compound	system	theory	remark	result
clean Si(111)-2×2 with adatoms	band of the Si-Si stretch of SiH3 bonded to Si (mixed with the motion of the slab's own bonds; 2 modes per cell) at the reacting site after the step Si2H6(g) → SiH3* + SiH3* (at an adatom and the nearest rest atom (bare Si and bare Si)), computational cell 1.5 nm² in area	r2SCAN+rVV10	the product may have lower forms	average length of the stretching bonds 2.346 angstrom; Cartesian harmonic force constant k coupling the two atoms along their bond 8.8 eV/Å²
(101) surface of α-cristobalite SiO2 with 4.9 Q³ silanols/nm²	band of the antisymmetric Mo-Cl stretch of Cl bonded to Mo (the lower in wavenumber of 2 such; one mode per cell) at the reacting site before the step O-MoCl4* + NH3 → O-MoCl3(NH2)* + HCl (earlier: MoCl5 binds at O-H and loses Cl as HCl), computational cell 1.6 nm² in area	rev-vdW-DF2	-	average length of the stretching bonds 2.298 angstrom